DFT results

r2SCAN+D3(BJ) gives Zr4SnS10 (zirconium tin sulfide) (C2/m, monoclinic) a S-site bond length averaged over the 3 nearest neighbours of 2.567 Å.
r2SCAN+rVV10 predicts that SnReS4 (tin rhenium sulfide) (P2/m, monoclinic) has a S-site bond length averaged over the 3 nearest neighbours of 2.496 Å.
DFT-r2SCAN gives Ni4Mo3WS16 (nickel molybdenum tungsten sulfide) (C2, monoclinic) a S-site bond length averaged over the 3 nearest neighbours of 2.340 Å.